- reaction MoHCp(CO)2* → MoHCp(CO)* + CO* on Mo(110): r2SCAN+rVV10//rev-vdW-DF2 (remark: the same calculation in rev-vdW-DF2 missed its lab check) activation barrier from the adsorbed reactant 0.45 eV
- CH$_{3}$CH(CH$_{2}$)CH$_{3}$ ligand loss, Al(CH$_{3}$CH(CH$_{2}$)CH$_{3}$)F$_{2}$* → AlF$_{2}$* + CH$_{3}$CH(CH$_{2}$)CH$_{3}$*, on the Al/Ni-terminated (110) face of NiAl: RPBE//rev-vdW-DF2 activation barrier from the adsorbed reactant 0.95 eV, energy of the transition state relative to the gas-phase reactant 0.07 eV
- the reaction CH3C(CH3)NCHCH* → CH3CCH3* + CHCHN* on Si-terminated NiSi2(111): rev-vdW-DF2 (remark: this method missed its lab check) activation barrier from the adsorbed reactant 0.67 eV
- TaH_ads → Ta_ads + H_ads on TaSi$_{2}$(10-12), Si-terminated: optB88-vdW//rev-vdW-DF2 (remark: the same calculation in rev-vdW-DF2 missed its lab check; the surface itself rearranges) activation barrier from the adsorbed reactant 0.53 eV
- SiCl$_{2}$F$_{2}$(ads) → SiClF$_{2}$(ads) + Cl(ads) on CoSi(100) with mixed Co/Si termination: optB88-vdW//rev-vdW-DF2 (remark: the same calculation in rev-vdW-DF2 missed its lab check; an adsorbed state has a lower form, perhaps behind a barrier; DFT didn't follow the whole path) activation barrier from the adsorbed reactant 0.35 eV
- the reaction AlH(acac)* → Al(acac)* + H* on Co(0001), acac: acetylacetonate: optB88-vdW//rev-vdW-DF2 (remark: the same calculation in rev-vdW-DF2 missed its lab check) activation barrier from the adsorbed reactant 0.07 eV
- reaction Ru(chd)(CO)3* → Ru(cyclo[CH2CHCHCHCHCH])(CO)3* + H* on Ru(0001) precovered with 1.3 chd per nm², 1.59 nm² cell, chd: 1,3-cyclohexadiene: RPBE//rev-vdW-DF2 (remark: the search may have missed a lower arrangement of the layer) activation barrier from the adsorbed reactant 0.90 eV, energy of the transition state relative to the gas-phase reactant 0.05 eV, energy of the transition state less that on the clean surface, both relative to the gas 0.33 eV
- the reaction CH3CCH* → CH3CC* + H* on Al/Ir-terminated IrAl(110): optB88-vdW//rev-vdW-DF2 (remark: the same calculation in rev-vdW-DF2 missed its lab check) activation barrier from the adsorbed reactant 1.58 eV, energy of the transition state relative to the gas-phase reactant -0.97 eV
- cleavage of bromine from surface-bound Al(CH$_{3}$)$_{2}$BrCl, with Al(CH$_{3}$)$_{2}$Cl and Br both staying adsorbed, on Al$_{3}$Ta(110) terminated by aluminum: optB88-vdW//rev-vdW-DF2 (remark: the same calculation in rev-vdW-DF2 missed its lab check) activation barrier from the adsorbed reactant 0.57 eV
- the reaction Ir(C2H4)(CO)3* → Ir(CO)3* + C2H4* on Ir(111): optB88-vdW//rev-vdW-DF2 (remark: the same calculation in rev-vdW-DF2 missed its lab check; a ligand is bound by another atom than usual; an earlier saddle may be higher) activation barrier from the adsorbed reactant 1.10 eV
- Rh(hfac)(CO)$_{2}$* → Rh(CO)$_{2}$* + hfac* on the Rh(211) surface, hfac: hexafluoroacetylacetonate: optB88-vdW//rev-vdW-DF2 (remark: the same calculation in rev-vdW-DF2 missed its lab check; DFT didn't follow the whole path) activation barrier from the adsorbed reactant 0.57 eV, energy of the transition state relative to the gas-phase reactant -3.36 eV
- SiHCl$_{2}$* -> SiCl$_{2}$* + H* on IrSi(011) with Si termination, in the b < a < c setting: r2SCAN+rVV10//rev-vdW-DF2 (remark: the same calculation in rev-vdW-DF2 missed its lab check; a lower path, on which other bonds change too, may exist) activation barrier from the adsorbed reactant 0.48 eV